Calculated properties

We ran DFT-PBEsol on CuTa (#63) and found that its mean atomic volume is 15 Å³ per atom.